Simulation summary

crystal  space group  system  method  remark  isotropic hyperfine parameter A<sub>iso</sub> of ¹⁴N [MHz]  dipolar hyperfine coupling T of ¹⁴N (A∥ = A<sub>iso</sub> + 2T) [MHz]
wurtzite AlN  P63mc  Zn on Al's site next to interstitial H, charge -1, spin 1/2, about Cs symmetry, nucleus: N with 4 Al at 1.87 to 1.92 Å and 1 H at 2.14 Å, 2.14 Å from the atom with the most spin  r²SCAN on HSE06 geometries  this charge is never the stable one; in a test radical the isotropic part was over 25% off the all-electron value  13.2  3.13